Calculated properties

With ωB97M-V//ωB97X-D3(BJ), we obtain for gas-phase CoCl(OH) fragmenting into Co(OH) and atomic chlorine (remark: not checked against measurements; spin-contaminated) an energy required to break the bond at T = 0 K of 4.44 eV.
With B2GP-PLYP-D3(BJ)//ωB97X-D3(BJ), we obtain for the gas-phase dissociation Ru(allyl)(CO)2 → Ru(allyl)(CO) + CO (remark: not checked against measurements) an energy required to break the bond at T = 0 K of 2.16 eV.
With PBE0-D3(BJ)//ωB97X-D3(BJ), we obtain for gas-phase PO2 fragmenting into PO and atomic oxygen (remark: not checked against measurements) an energy required to break the bond at T = 0 K of 5.15 eV.
With PBE0-D3(BJ)//ωB97X-D3(BJ), we obtain for the gas-phase dissociation InMe(OH)2 → In(OH)2 + CH3 (remark: not checked against measurements) an energy required to break the bond at T = 0 K of 2.54 eV.
Calculations on the gas-phase dissociation InH2(OMe) → InH2 + OCH3 with CCSD(T)//ωB97X-D3(BJ) (remark: not checked against measurements) yield an energy required to break the bond at T = 0 K of 3.42 eV.
With PBE0-D3(BJ)//ωB97X-D3(BJ), we obtain for the gas-phase dissociation ZnEt(tBu) → Zn(tBu) + C2H5 (remark: not checked against measurements) an energy required to break the bond at T = 0 K of 2.53 eV.
With CCSD(T)//ωB97X-D3(BJ), we obtain for gas-phase SnF(OH)2 fragmenting into Sn(OH)2 and atomic fluorine (remark: not checked against measurements) an energy required to break the bond at T = 0 K of 2.86 eV.
With PBE0-D3(BJ)//ωB97X-D3(BJ), we obtain for the gas-phase dissociation BMe2(CH2tBu) → BMe(CH2tBu) + CH3 (remark: not checked against measurements) an energy required to break the bond at T = 0 K of 4.16 eV.
Calculations on the gas-phase dissociation As(SiH3) → As + SiH3 with B2GP-PLYP-D3(BJ)//ωB97X-D3(BJ) (remark: not checked against measurements) yield an energy required to break the bond at T = 0 K of 2.41 eV.
With PBE0-D3(BJ)//ωB97X-D3(BJ), we obtain for the gas-phase dissociation PH(NMe2) → P(NMe2) + H (remark: not checked against measurements) an energy required to break the bond at T = 0 K of 3.13 eV.
Calculations on gas-phase SiF3Br fragmenting into SiF3 and atomic bromine with r²SCAN-D4//ωB97X-D3(BJ) (remark: not checked against measurements) yield an energy required to break the bond at T = 0 K of 4.18 eV.
With B2GP-PLYP-D3(BJ)//ωB97X-D3(BJ), we obtain for the gas-phase dissociation ScCl2(OMe) → ScCl2 + OCH3 (remark: not checked against measurements) an energy required to break the bond at T = 0 K of 5.30 eV.
With B2GP-PLYP-D3(BJ)//ωB97X-D3(BJ), we obtain for the gas-phase dissociation CpH → Cp + H (parent molecule: cyclopentadiene) (remark: not checked against measurements) an energy required to break the bond at T = 0 K of 3.41 eV.
Calculations on the gas-phase dissociation GeH(vinyl) → Ge(vinyl) + H with B2GP-PLYP-D3(BJ)//ωB97X-D3(BJ) (remark: not checked against measurements) yield an energy required to break the bond at T = 0 K of 2.87 eV.
With PBE0-D3(BJ)//ωB97X-D3(BJ), we obtain for gas-phase SeOF4 fragmenting into SeF4 and atomic oxygen (remark: not checked against measurements) an energy required to break the bond at T = 0 K of 1.79 eV.
Calculations on gas-phase SiCl2I2 fragmenting into SiClI2 and atomic chlorine with PBE0-D3(BJ)//ωB97X-D3(BJ) (remark: not checked against measurements) yield an energy required to break the bond at T = 0 K of 4.30 eV.
Calculations on VO2(OH) → VO2 + OH (gas phase) with PBE0-D3(BJ)//ωB97X-D3(BJ) (remark: not checked against measurements) yield an energy required to break the bond at T = 0 K of 4.44 eV.
With B2GP-PLYP-D3(BJ)//ωB97X-D3(BJ), we obtain for the gas-phase dissociation Ni(CNMe) → Ni + CNMe (CNMe: methyl isocyanide) (remark: not checked against measurements; the double hybrid and the other functionals disagree) an energy required to break the bond at T = 0 K of 2.61 eV.
Calculations on the gas-phase dissociation TaF5(NCMe) → TaF4(NCMe) + F (NCMe: acetonitrile) with ωB97M-V//ωB97X-D3(BJ) (remark: not checked against measurements) yield an energy required to break the bond at T = 0 K of 6.20 eV.
With r²SCAN-D4//ωB97X-D3(BJ), we obtain for the gas-phase dissociation GeCl3(SMe) → GeCl3 + SMe (remark: not checked against measurements) an energy required to break the bond at T = 0 K of 2.88 eV.
With r²SCAN-D4//ωB97X-D3(BJ), we obtain for the gas-phase dissociation NiClBr → NiBr + Cl (remark: not checked against measurements) an energy required to break the bond at T = 0 K of 4.23 eV.
Calculations on the gas-phase dissociation SiMe2(SH) → SiMe2 + SH with ωB97M-V//ωB97X-D3(BJ) (remark: not checked against measurements) yield an energy required to break the bond at T = 0 K of 2.74 eV.
With B2GP-PLYP-D3(BJ)//ωB97X-D3(BJ), we obtain for the gas-phase dissociation TiMeCl3 → TiCl3 + CH3 (remark: not checked against measurements) an energy required to break the bond at T = 0 K of 2.31 eV.
Calculations on Mo(O2CH)2 → Mo(O2CH) + O2CH (gas phase) with ωB97M-V//ωB97X-D3(BJ) (remark: not checked against measurements) yield an energy required to break the bond at T = 0 K of 5.49 eV.